Simulation summary

crystal  symmetry  functional  result
BaGdTh$_{2}$As$_{4}$  Imma, No. 74  r2SCAN+rVV10  rigidity modulus 46 GPa; tensile modulus 116 GPa
Li$_{2}$VIO$_{7}$  P1, No. 1  r2SCAN+U  formation enthalpy -1.5 eV atom⁻¹